Calculated properties

r2SCAN-D4/SMD//B3LYP-D4 run on Ti–N bond cleavage in Ti(OH)3-NH2 (a cluster model of an oxidized titanium nitride surface) by HF in aqueous solution, 3 added explicit waters, c(etchant) = 1 mol/L, via initial addition of the new group to the metal (remark: this method missed its lab check; the change with temperature is unreliable; the metal has fewer neighbors than in many solids, so may react far more easily than its film; the metal may hold too few waters; ωB97M-V's barriers on metals are below measured ones) finished: log10 of the Eyring rate constant per bond (s⁻¹) at 80 °C and 1 M etchant = 8.8
r2SCAN-D4/SMD//B3LYP-D4 run on aqueous-phase, H2PO4⁻-mediated Si–N hydrolysis of the SiN_x cluster model Si(NH2)2(OH)-NHSiH3, 1 M etchant, 3 more waters treated explicitly, associative channel (remark: this method missed its lab check; the change with temperature is unreliable; probably overstates the barrier, as another protonated group would leave first; ωB97M-V's Si-N barriers are far below those from measured etch rates) finished: log10 of the Eyring rate constant per bond (s⁻¹) at 80 °C and 1 M etchant = 6.0, log10 of the Eyring rate constant per bond (s⁻¹) at 160 °C and 1 M etchant = 7.1
PBE0-D3(BJ)/SMD//B3LYP-D4 run on cleavage by HF in water of the Si–N bond of a corner SiF-NH unit in the silicon nitride cage cluster Si4(NH)6 with its remaining corners capped by H, 1 M etchant, 3 more waters treated explicitly, associative channel (remark: this method missed its lab check; the change with temperature is unreliable; ωB97M-V's Si-N barriers are far below those from measured etch rates) finished: log10 of the Eyring rate constant per bond (s⁻¹) at 80 °C and 1 M etchant = 6.1
DLPNO-CCSD(T)/CBS//B3LYP-D4 plus ωB97M-V/SMD solvation run on aqueous Si-N bond scission in Si(NHSiH3)2F-NHSiH3 (a cluster representing silicon nitride) by HF in the presence of H3O⁺, 3 extra explicit H2O, [preassociated etchant] = 1 M, associative mechanism (remark: this method missed its lab check; the change with temperature is unreliable; ωB97M-V's Si-N barriers are far below those from measured etch rates) finished: per-bond log10 TST rate (rate in s⁻¹) for 1 M preassociated etchant at T = 80 °C = 6.7
r2SCAN-D4/SMD//B3LYP-D4 run on oxidation of the Si-Si bond in the silicon cluster model Si(OH)3-SiH3 by H2O2 in aqueous solution, 2 extra explicit H2O, [etchant] = 1 M, multistep oxidation pathway (remark: this method missed its lab check; the change with temperature is unreliable) finished: log10 of the Eyring rate constant per bond (s⁻¹) at 80 °C and 1 M etchant = 2.1
r2SCAN-D4/SMD//B3LYP-D4 run on HF2⁻-induced rupture of the Ge–Cl bond of Ge(OH)3-Cl in aqueous media, 1 M etchant, 3 more waters treated explicitly, associative channel (remark: this method missed its lab check; the change with temperature is unreliable) finished: log10 of the Eyring rate constant per bond (s⁻¹) at 80 °C and 1 M etchant = 9.9
PBE0-D3(BJ)/SMD//B3LYP-D4 run on water attack on cluster-modeled SiO2 (Si(OH)3-OSi(OH)3) with Si-O bond rupture in aqueous solution, no further explicit waters, etchant at 1 mol/L, associative path (remark: this method missed its lab check; the change with temperature is unreliable) finished: decadic logarithm of the Eyring–Polanyi rate per bond in s⁻¹ at 80 °C in neat water = -7.8, decadic logarithm of the Eyring–Polanyi rate per bond in s⁻¹ at 160 °C in neat water = -5.0
LC-ωPBE-D3(BJ)/SMD//B3LYP-D4 run on Hf–O bond cleavage in Hf(OH)3-OHf(OH)3 (a cluster model of HfO2) by HF in aqueous solution, 3 added explicit waters, c(etchant) = 1 mol/L, via initial addition of the new group to the metal (remark: this method missed its lab check; the change with temperature is unreliable; the metal has fewer neighbors than in many solids, so may react far more easily than its film; the metal may hold too few waters; ωB97M-V's barriers on metals are below measured ones; forms with a further bridge, which can be much lower, were left out) finished: log10 of the Eyring rate constant per bond (s⁻¹) at 80 °C and 1 M etchant = 4.2